Y2Ni12Si7 (P-6); r2SCAN; formation energy -0.67 eV atom⁻¹